Simulation summary

Sc2MgZn3 (P4/mmm, #123) by r²SCAN, with independent particles => film's extinction coefficient k at 365 nm 2.61, film's refractive index n at 365 nm 2.14
Cu3In3O8 (P-1, #2) by r²SCAN+rVV10 with the gap of HSE06, with independent particles => film's extinction coefficient k at 365 nm 0.61, film's refractive index n at 365 nm 2.21
Fe4AlSi3 (P4/mmm, #123) by r²SCAN, with independent particles => film's extinction coefficient k at 365 nm 2.40, film's refractive index n at 365 nm 2.33
Sc4CP2 (Pbam, #55) by r²SCAN, with independent particles => film's extinction coefficient k at 365 nm 1.83, film's refractive index n at 365 nm 3.10
hcp Zn by r²SCAN+rVV10, with independent particles => film's extinction coefficient k at 365 nm 4.63, film's refractive index n at 365 nm 0.90
CuAuTe3 (C2/c) by r²SCAN, with independent particles => film's extinction coefficient k at 365 nm 1.81, film's refractive index n at 365 nm 2.58
FePd7 (I4/mmm, #139) by r²SCAN, with independent particles => film's extinction coefficient k at 365 nm 3.05, film's refractive index n at 365 nm 1.50
Sc6AsS5 (C2/m, #12) by r²SCAN, with independent particles => film's extinction coefficient k at 365 nm 0.99, film's refractive index n at 365 nm 2.44